DFT results

Crystal & Space group & Functional & Average volume per atom [Å3/atom] \\
\hline
copper mercury selenide (CuHgSe2) & I-42d & r²SCAN & 24.3 \\
Ba2MgCu2 intermetallic & R-3m & r²SCAN & 34.4 \\
diaspore-type scandium oxyhydroxide & - & HSE06 & 9.9 \\
Ru2NbSi & Fm-3m & r²SCAN & 14.2 \\